DFT results

1. CuHg2GaTe4 (I-4, tetragonal), V_Te^{0}, periodic cell with 32 atoms: HSE06 theoretical largest energy gap near the Fermi level 0.877 eV, theoretical energy gap between occupied and unoccupied states 0.877 eV
2. VMo (1 1 0) (Fd-3m, cubic), film 10.8 angstroms in thickness: r²SCAN density of states within about 0.2 eV of the Fermi energy 0.935 states/eV per atom
3. Sc3P (Pnma, orthorhombic), V_Sc^{0} (14-fold site), periodic cell with 32 atoms: LDA density of states within about 0.4 eV of the Fermi energy 1.222 states/eV per atom
4. InBiO2, (10-10)-oriented film, roughly 9 angstroms thick, using the ordered phase's crystallographic axes, outermost bismuth atoms replaced by arsenic: HSE06 theoretical E_gap 0.00 eV
5. β-Nb2C: PBEsol+DMFT largest long-lived d-shell local moment in the paramagnetic state 0.051 μB, largest unscreened (instantaneous) d-shell local moment 1.690 μB
6. Co2Sb3 (10-11) (R-3c, rhombohedral), film 10.5 angstroms in thickness: PBEsol+DMFT largest long-lived d-shell local moment in the paramagnetic state 0.677 μB, largest unscreened (instantaneous) d-shell local moment 1.459 μB, quasiparticle mass enhancement 1/Z 1.639
7. Cu2ZnSiSe3Te (Cm, monoclinic), Mg_Cu, 1 in every 8 substituted: SevenNet-l3i5 (machine-learned potential) energy of substitution -1.32 eV
8. TiRh2Sn (I4/mmm, tetragonal), W_Ti, 1 in every 8 substituted: r²SCAN density of states within about 0.4 eV of the Fermi energy 0.551 states/eV per atom
9. InCoF6 (R-3): HSE06 largest local magnetic moment (spin contribution) 3.336 μB
10. BaMnF6 (R-3m): SOGGA11 largest local magnetic moment (spin contribution) 2.670 μB
11. ordered Rb0.4Na0.6Br (C2/m, monoclinic): PBEsol formation energy -1.73 eV per atom
12. ordered In1.5Al0.5NP (P3m1, trigonal), V_P^{0} (next to 3 Al and 1 In), 32-atom supercell, referenced to the pure elements: MS-B86bl (remark: doubtful: it includes the strain energy of another functional's geometry) energy of formation 3.33 eV